Simulation summary

Within r2SCAN+rVV10, a surface Ge atom (bonded to 2 Ge, and to O of the adsorbate; 0.2 Å above the adsorbate-free surface's top heavy atom) beside reacted N2O (split into N2 (with no bond to the surface) and O (on Ge)) on adsorbate-free Ge(100) with buckled Ge-Ge dimers in a p(2×2) arrangement (coverage 0.78 per nm²) (remark: other products may be lower) is found to have a bond length d(Ge-Ge) of 2.59 Å and a bond length between surface Ge and adsorbate O of 1.85 Å.